Calculated properties

Formula  Space group  Case  Theory  Result
MoSi2-type Au$_{2}$Al(100) surface  -  d$_{slab}$ = 6.7 Å  r2SCAN+SOC  density of states within about 0.2 eV of the Fermi level 0.366 states/eV per atom
CaRhSn$_{2}$ intermetallic  -  slab model of the (001) surface, about 15 Å thick, with gallium in place of the outermost tin  rVV10  density of states within about 0.2 eV of the Fermi level 0.434 states/eV per atom
Nb$_{2}$VAu intermetallic  P4/mmm, No. 123  (110) surface plane, d$_{slab}$ = 9.1 Å  HSE06 hybrid DFT  density of states within about 0.2 eV of the Fermi level 0.731 states/eV per atom
Pd7Au3  C2/m  (100) surface, 14.0 Å film  optB88-vdW  density of states within about 0.2 eV of the Fermi level 1.286 states/eV per atom
ZrNiAuAl intermetallic  P$\bar{3}$m1, No. 164  -  DFT (PBEsol)  density of states within about 0.2 eV of the Fermi level 0.496 states/eV per atom
V5Al3  I4/mmm  (100) surface, 5.5 Å film  DFT (PBEsol)  density of states within about 0.2 eV of the Fermi level 0.913 states/eV per atom
chromium nitride Cr$_{8}$N  P4$_{2}$/mnm, No. 136  (100) surface plane, d$_{slab}$ = 16.5 Å  HSE12  density of states within about 0.2 eV of the Fermi level 0.443 states/eV per atom
FeRhPdZn  F-43m  (110) surface, 6.3 Å film  HSE06 hybrid DFT  density of states within about 0.2 eV of the Fermi level 0.232 states/eV per atom; spin polarisation near the Fermi level -4.01 %; largest spin moment on one atom 3.727 μB